PtTiS4 [P2/m] / PBE+D3(BJ) (remark: doubtful: the gap is so narrow that the bands may be inverted) / effective mass of electrons: 0.41 mₑ